Calculations on Al2InGaO6 (R3) with SevenNet-0 (machine-learned potential) yield an atomic volume of 10.0 Å^3/atom.